With r²SCAN ΔSCF on r²SCAN+rVV10 geometries, we obtain for a surface Cu atom (bonded to 9 Cu, and to Cl and Hf of the adsorbate; 0.1 Å above the adsorbate-free surface's top heavy atom; one of 3 alike) beside intact adsorbed HfCl4 on bare Cu(111) (coverage 1.14 per nm²) (remark: its lab check passed, but had no case like this) a Cu 2p3/2 BE (vs. EF, one-point calibration to experiment) of 932.63 eV, a binding energy offset of the copper 2p3/2 photoemission peak from the substrate's own peak of -0.18 eV, a ΔBE_initial(Cu 2p3/2) vs. substrate peak of -0.23 eV and a relaxation contribution to the Cu 2p3/2 chemical shift with respect to the substrate peak of 0.05 eV.